DFT results

[r2SCAN+rVV10] full-Heusler Na₂TlSb: thallium 6s occupation number per atom = 1.8, centroid of the occupied Tl 6s PDOS (E_VBM = 0) = -5.77 eV, thallium 6p occupation number per atom = 1.6, antimony 5s occupation number per atom = 1.7, centroid of the occupied Sb 5s PDOS (E_VBM = 0) = -8.11 eV, antimony 5p occupation number per atom = 4.1
[r2SCAN meta-GGA] CaNiCu4 (P-6m2): closest Ni–Cu contact distance = 2.45 angstrom, d_NN(Cu–Cu) = 2.46 angstrom, closest Ca–Ni contact distance = 2.89 angstrom